Simulation summary

rhombohedral GeSn<sub>2</sub>C<sub>2</sub> (R3m) by rev-vdW-DF2 → formation energy 0.69 eV/atom
ilmenite-type TaLiO<sub>3</sub> (R-3) by PBE → formation energy -2.67 eV/atom; vs measured: TaLiO3 (hexagonal, R3c): formation enthalpy = -1419.2 kJ/mol (298 K)
monoclinic WVTiGe<sub>6</sub> (P2) by PBE → formation energy -0.18 eV/atom
rhombohedral Hf<sub>3</sub>Ga<sub>2</sub>C<sub>4</sub>P (R3m) by PBE (remark: doubtful: it includes the strain energy of another functional's geometry) → formation energy -0.18 eV/atom